{"compound": "In-doped Σ19 (116)[1-10] symmetric tilt grain boundary in bcc Mo", "system": "substituting for Mo 1.1 Å from the boundary plane, one solute atom per 0.61 nm²", "method": "r²SCAN", "remark": "this method missed its lab check", "ΔE_seg (bulk Mo substitutional reference, negative = exothermic segregation) [eV]": -0.55}